Calculated properties

MgZr$_{2}$Ir$_{3}$ (space group P4/mmm) by DFT-r2SCAN -> modulus of rigidity (G) 62.6 GPa, Young's modulus (Y) 167 GPa, Poisson's ratio (μ) 0.33, crystallographic density D$_{x}$ 12.8 g cm⁻³, bulk modulus 168 GPa, elastic anisotropy (universal index) 0.29
BaSr12Ag6 (space group Im-3) by DFT-r2SCAN -> modulus of rigidity (G) 7.5 GPa, Young's modulus (Y) 19.6 GPa, Poisson's ratio (μ) 0.30, crystallographic density D$_{x}$ 3.82 g cm⁻³, bulk modulus 16.0 GPa, elastic anisotropy (universal index) 0.44